optB88-vdW run on WNbS2Se2 in P3m1, neutral vacant sulfur site (Va_S) (next to 3 W), 24-atom cell, μ_i = μ_i(pure element) (remark: doubtful: it includes the strain energy of another functional's geometry) finished: E_f = 3.64 eV
LDA run on MoWS2Te2 in P3m1, neutral vacant molybdenum site (Va_Mo), 24-atom cell, μ_i = μ_i(pure element) (remark: doubtful: it includes the strain energy of another functional's geometry) finished: E_f = 4.18 eV
GGA-PBE run on Cd6S5Te in P3m1, neutral interstitial lithium (Li_i), 36-atom cell, μ_i = μ_i(pure element) (remark: doubtful: it includes the strain energy of another functional's geometry) finished: E_f = -0.07 eV
GGA-PBE run on strontium iron arsenide in I4/mmm, neutral vacant strontium site (Va_Sr), 25-atom cell, μ_i = μ_i(pure element) (remark: doubtful: the cells may be in different spin or electronic states, so their differences needn't come from the stated change) finished: E_f = 2.68 eV
GGA-PBE run on ZrHfGe2O8 in I-4, neutral vacant germanium site (Va_Ge) (site 1 of 2), 24-atom cell, μ_i = μ_i(pure element) finished: E_f = 10.42 eV
GGA-PBE run on Al2Ga2GeO8 in C2/m, neutral interstitial copper (Cu_i), 26-atom cell, μ_i = μ_i(pure element) finished: E_f = 3.21 eV
GGA-PBE run on AlGa2AsSb2 in Imm2, neutral antimony antisite on the arsenic site (Sb_As), 30-atom cell, μ_i = μ_i(pure element) finished: E_f = 0.37 eV
PBE+D3(BJ) run on VMoS2Se2 in P-6m2, neutral vacant selenium site (Va_Se), 24-atom cell, μ_i = μ_i(pure element) finished: E_f = 2.83 eV
PW91 run on Ga3AlAs4 in Cm, neutral Ga vacancy (site 1 of 3), 32-atom cell, from the pure elements (remark: doubtful: it includes the strain energy of another functional's geometry) finished: E_f = 3.19 eV
SevenNet-0 (machine-learned potential) run on Ga2In3As5 in Cm, neutral vacant gallium site (Va_Ga) (site 2 of 2), 30-atom cell, μ_i = μ_i(pure element) finished: E_f = 1.86 eV
PET-OMAD-S (machine-learned potential) run on GaIn in Pm-3m, neutral vacant indium site (Va_In), 32-atom supercell, Ga-rich conditions finished: E_f = 0.48 eV
SevenNet-l3i5 (machine-learned potential) run on W4Se7Te in P3m1, neutral vacant tungsten site (Va_W) (site 1 of 4), 36-atom cell, μ_i = μ_i(pure element) (remark: doubtful: it includes the strain energy of another functional's geometry) finished: E_f = 1.88 eV
r²SCAN run on titanium monosilicide in Cmmm, neutral interstitial hydrogen (H_i), 32-atom supercell, Ti-rich conditions finished: E_f = 0.69 eV
GGA-PBEsol run on zinc aluminate spinel, neutral zinc antisite on the aluminum site (Zn_Al), 28-atom cell, μ_i = μ_i(pure element) finished: E_f = 6.00 eV
PET-OMat-S (machine-learned potential) run on Ga4SeS3 in Pm, neutral vacant gallium site (Va_Ga) (site 4 of 4), 32-atom cell, μ_i = μ_i(pure element) finished: E_f = 2.22 eV
SevenNet-0 (machine-learned potential) run on ZnAl2Se4 in I-4, neutral Zn vacancy, 35-atom cell, from the pure elements finished: E_f = 2.51 eV
LDA run on cotunnite-type calcium dihydride in Pnma, neutral vacant hydrogen site (Va_H) (11-fold site), 48-atom supercell, H-rich conditions (remark: doubtful: it includes the strain energy of another functional's geometry) finished: E_f = 1.44 eV
GGA-PBE run on TlVC2 in R3m, neutral Tl vacancy, 28-atom cell, from the pure elements finished: E_f = 2.53 eV
GGA-PBE run on Mg14AlBi in P-6m2, neutral Mg vacancy (next to 2 Al and 10 Mg), 32-atom cell, from the pure elements finished: E_f = 0.78 eV
PBEsol+D3 run on wurtzite magnesium telluride, neutral vacant tellurium site (Va_Te), 36-atom supercell, Mg-rich conditions (remark: doubtful: it includes the strain energy of another functional's geometry) finished: E_f = 2.26 eV
r²SCAN run on Hg3Zn3Se3Te2S in P31m, neutral Hg interstitial, 36-atom cell, from the pure elements finished: E_f = 1.80 eV
PBE+D3 run on indium(II) sulfide in P-6m2, neutral vacant indium site (Va_In) (site 2 of 2), biaxially strained by +3% in the (0001) plane, supercell of 32 atoms, indium-rich (remark: doubtful: it includes the strain energy of another functional's geometry) finished: E_f = 2.81 eV
PET-MAD-S 1.6 (machine-learned potential) run on Ta8C5 in R-3m, neutral C vacancy (site 3 of 3), 26-atom cell, Ta-rich finished: E_f = -0.24 eV
SevenNet-l3i5 (machine-learned potential) run on NiPtFe6 in P4/mmm, neutral nickel antisite on the platinum site (Ni_Pt), 32-atom cell, μ_i = μ_i(pure element) (remark: doubtful: it relaxed to a cell whose proportions differ from the given one's by over 8%) finished: E_f = 0.72 eV